Simulation summary

1. orthorhombic Fe$_2$CoNiB$_4$ (space group Amm2), +0.5% biaxial strain in the (010) plane: PBEsol magnetic moment 0.15 μB/atom
2. trigonal Co$_6$PtGe$_4$ (space group P3m1), +3% biaxial strain in the (0001) plane, other dimensions held: TASK magnetic moment 0.73 μB/atom
3. orthorhombic SrFe$_2$O$_4$ (space group Imma): PBEsol magnetic moment 0.01 μB/atom
4. monoclinic Co$_3$Ni$_2$Cu$_2$ (space group C2/m): r2SCAN magnetic moment 0.98 μB/atom
5. orthorhombic CuCo$_5$ (space group Cmmm), +0.75% biaxial strain in the (100) plane: HSE03 magnetic moment 1.60 μB/atom
6. hematophanite (Pb$_4$Fe$_3$O$_8$Cl), at 3 GPa: mBEEF magnetic moment 0.92 μB/atom
7. monoclinic FeCo$_3$Au$_3$ (space group Cm): PBEsol magnetic moment 1.11 μB/atom
8. Co3Pt2 (space group P-3m1), -1.5% biaxial strain in the (0001) plane: PBEsol (remark: doubtful) magnetic moment 1.07 μB/atom
9. trigonal VMo$_3$S$_7$Se (space group P3m1), on the lattice of NbMo3S7Se: LDA magnetic moment 0.04 μB/atom
10. tetragonal Mo$_2$V$_2$FeCoGa$_2$ (space group P$\bar{4}$m2), on the lattice of Mo2Mn2FeCoGa2: r2SCAN (remark: doubtful) magnetic moment 0.42 μB/atom
11. Co3N (space group P6322): HSE06 magnetic moment 1.00 μB/atom
12. tetragonal NiCo$_4$ (space group I4/mmm): PBEsol+SOC magnetic moment 1.44 μB/atom
13. monoclinic Hf$_2$TiIrO$_8$ (space group C2/m), -3% biaxial strain in the (001) plane: r2SCAN magnetic moment 0.08 μB/atom
14. cubic TiCoBi (space group F$\bar{4}$3m), on the lattice of TiCoSb: SCAN magnetic moment 0.00 μB/atom
15. Ba2CuFeO3S (space group P4/nmm), on the lattice of Sr2CuFeO3S: r2SCAN magnetic moment 0.59 μB/atom
16. rhombohedral CsTmO$_2$ (space group R$\bar{3}$m): AM05+U magnetic moment 0.50 μB/atom
17. hexagonal PtRe$_2$Se$_2$Te$_4$ (space group P$\bar{6}$m2): rev-vdW-DF2 magnetic moment 0.07 μB/atom
18. rhombohedral GdKSe$_2$ (space group R$\bar{3}$m), on the lattice of GdTlSe2: PBEsol+SOC magnetic moment 1.74 μB/atom
19. rhombohedral CrGaF$_6$ (space group R$\bar{3}$), on the lattice of CrAlF6: PBEsol+SOC magnetic moment 0.37 μB/atom
20. hexagonal UFeSn (space group P$\bar{6}$2m): mBEEF (remark: doubtful) magnetic moment 0.39 μB/atom
21. FePd3Ni4 (space group I4/mmm): rVV10 magnetic moment 0.82 μB/atom
22. AlB2-type manganese diboride: HSE06 (remark: not the ground state; doubtful: it relaxed to a cell whose proportions differ from the given one's by over 8%) magnetic moment 1.32 μB/atom; vs experiment: saturation moment per atom 0.0833 μB (AlB2 type, bulk magnetic measurements)
23. monoclinic MoTlOCl$_4$ (space group C2): PBEsol+SOC magnetic moment 0.14 μB/atom
24. Cs2RuCl5Br (space group I4mm), -0.75% uniaxial strain along [100]: AM05 magnetic moment 0.22 μB/atom